Computed values

crystal	space group	system	theory	remark	²⁹Si Fermi contact term [MHz]	b(²⁹Si) (A∥ = a + 2b) [MHz]
4H-SiC	P63mc	Os on Si's site, 4H polytype, charge +1, spin 1/2, on the quasi-cubic site of Si, about Cs symmetry, nucleus: Si with 4 C at 1.87 to 1.91 Å, 3.09 Å from the atom with the most spin, mean of 2 alike	PBEsol on HSE06 geometries	the isotropic part lacks core polarization	-36.5	-3.95